[DFT (r2SCAN)] GdIr intermetallic (Cmcm): formation energy = -0.74 eV per atom
[DFT (r2SCAN)] PrRhIn intermetallic (P-62m): bulk modulus K = 96 GPa
[DFT (r2SCAN)] CuIn2S3I (Cm), (001) surface (remark: may be polar): surface energy = 0.27 J m-2
[DFT (r2SCAN)] GdCoSi (P4/nmm): theoretical VBM–CBM gap = 0.00 eV